Computed values

monoclinic Al4As3Sb (space group #8), In_Al (site 3 of 6), 1 of 24 replaced by hybrid DFT (HSE06) (remark: doubtful: it includes the strain energy of another functional's geometry) -> energy of substitution 0.4 eV
trigonal InGa3Al2N6 (space group #157), P_N (next to 1 Al and 3 Ga), 1 of 18 replaced by r2SCAN+D4 (remark: doubtful: it includes the strain energy of another functional's geometry) -> energy of substitution 2.5 eV
hexagonal YInO3 (space group #185), Tl_In, 1 of 6 replaced by DFT (PBEsol) -> energy of substitution 2.3 eV
Sc2BiSbTe6 (space group P1), Ti substituting for Sc (site 2 of 2), 1 in 6 by SevenNet-0+D3(BJ) (machine-learned potential) -> energy of substitution 1.4 eV
monoclinic InGaPSb (space group #8), Pb_In (next to 1 P and 3 Sb), 1 of 9 replaced by DFT (r2SCAN) -> energy of substitution 1.4 eV
cubic V7Rh (space group #229), Ir_Rh, 1 of 4 replaced by r2SCAN+rVV10+SOC -> energy of substitution -0.8 eV
A15 Nb3Sn, Mo_Nb, 1 of 24 replaced by hybrid DFT (HSE06) (remark: doubtful: it includes the strain energy of another functional's geometry) -> energy of substitution 0.1 eV
cubic Rb2NaCuF6 (space group #225), Cd_Cu, 1 of 4 replaced by DFT (r2SCAN) -> energy of substitution 0.6 eV
kesterite-type Cu2ZnGeTe4, Cr_Ge, 1 of 4 replaced by DFT (PBEsol) -> energy of substitution 0.8 eV
tetragonal Ru2CoNi2Al5 (space group #123), Ir_Ru, 1 of 8 replaced by DFT (PBEsol) (remark: doubtful) -> energy of substitution -0.8 eV
rhombohedral GaS (space group #166), Sc_Ga, 1 of 14 replaced by rVV10 -> energy of substitution -1.5 eV
rhombohedral CuInGe2O6 (space group #146), Pb_Cu, 1 of 4 replaced by BLYP (remark: doubtful: it includes the strain energy of another functional's geometry) -> energy of substitution -0.4 eV
hexagonal Cu3Sn (space group #194), Y_Sn, 1 of 6 replaced by PET-OMat-S (machine-learned potential) -> energy of substitution -0.4 eV
cubic Sc4Si3 (space group #220), C_Si, 1 of 12 replaced by rev-vdW-DF2 (remark: doubtful: it includes the strain energy of another functional's geometry) -> energy of substitution 1.5 eV
tetragonal Ir4Cu (space group #87), Ag_Cu, 1 of 8 replaced by hybrid DFT (HSE06) (remark: doubtful: it includes the strain energy of another functional's geometry) -> energy of substitution 1.4 eV
monoclinic ReO2F3 (space group #14), Cl_O (site 2 of 2), 1 of 16 replaced by mBEEF (remark: doubtful: it includes the strain energy of another functional's geometry) -> energy of substitution 1.4 eV
tetragonal ScFe4P2 (space group #136), Ru_Fe, 1 of 16 replaced by MACE-MPA-0 (machine-learned potential) -> energy of substitution 0.1 eV
CdHg3SeTe3 (space group R3m), Br substituting for Se, 1 in 4 by PET-OMat-S+D3(BJ) (machine-learned potential) -> energy of substitution -0.6 eV
tetragonal U2Ni2In (space group #127), Mg_In, 1 of 6 replaced by BEEF-vdW (remark: doubtful: it includes the strain energy of another functional's geometry) -> energy of substitution 0.6 eV
tetragonal Mg14InSn (space group #123), Ag_Mg (site 2 of 5), 1 of 28 replaced by GAM -> energy of substitution -0.2 eV
InSbO3, Ge substituting for In in a sheet, 1 in 6 by DFT (PBEsol) -> energy of substitution 1.6 eV
monoclinic SrHOBr (space group #12), S_O, 1 of 8 replaced by SevenNet-0 (machine-learned potential) -> energy of substitution 2.9 eV
monoclinic NiWO4 (space group #13), Pb_Ni, 1 of 4 replaced by r2SCAN+rVV10 (remark: not the ground state) -> energy of substitution 1.4 eV
monoclinic LaZrTaN3 (space group #11), P_N (4-fold site), 1 of 12 replaced by r2SCAN+SOC (remark: doubtful: it includes the strain energy of another functional's geometry) -> energy of substitution 2.4 eV
monoclinic Rb2ZrCl4Br2 (space group #12), In_Zr, 1 of 4 replaced by DFT (PBEsol) -> energy of substitution 5.4 eV
tetragonal ZrTi2NbN4 (space group #99), Hf_Ti (site 1 of 2), 1 of 8 replaced by r2SCAN+rVV10 -> energy of substitution 0.1 eV
trigonal Zr3Se2Te4 (space group #164), Bi_Se, 1 of 8 replaced by vdW-DF2 (remark: doubtful: it includes the strain energy of another functional's geometry) -> energy of substitution 2.6 eV
wolframite-type NiMoO4, Fe_Ni, 1 of 4 replaced by hybrid DFT (HSE06) (remark: not the ground state; doubtful: it includes the strain energy of another functional's geometry) -> energy of substitution -0.1 eV
hexagonal Zr5CoSb3 (space group #193), Ir_Co, 1 of 4 replaced by SevenNet-l3i5 (machine-learned potential) -> energy of substitution -0.7 eV
stannite-type Cu2CdGeTe4, In_Cd, 1 of 5 replaced by hybrid DFT (HSE06) (remark: doubtful: it includes the strain energy of another functional's geometry) -> energy of substitution 0.6 eV
monoclinic Sc4Te4Se (space group #12), I_Te (5-fold site), 1 of 12 replaced by r2SCAN+SOC (remark: doubtful: it includes the strain energy of another functional's geometry) -> energy of substitution 0.6 eV
cubic CoFe (space group #221), Rh_Fe, 1 of 16 replaced by MS-PBEl (remark: doubtful: it includes the strain energy of another functional's geometry) -> energy of substitution 0.5 eV